Calculated properties

compound & symmetry & functional & result \\
\hline
sodium gallium titanium oxide NaGaTi2O2 & P-3m1 & r2SCAN & atomic volume 12.4 Å³ per atom \\
Ca3Pd intermetallic & Cmcm & PBEsol & density ρ 3.12 g/cc; DOS(EF) 0.48 per eV per atom \\